Simulation summary

Q: What does GGA-PBEsol give for N substituting for C in a sheet of C (1 in 32) (remark: doubtful: the moment doesn't fit the electron count, so bands are partly filled on this k-mesh)?
A: The total spin magnetic moment of the cell is 0.556 μB and the maximum spin magnetic moment on a single atom is 0.036 μB.

Task: estimate the GGA-PBE result for a substitutional lanthanum impurity at the barium site (La_{Ba}) in cubic BaF2 in Fm-3m (on 1 of 8 sublattice sites) (remark: doubtful).
Answer: total spin magnetic moment of the cell 0.111 μB and maximum spin magnetic moment on a single atom 0.003 μB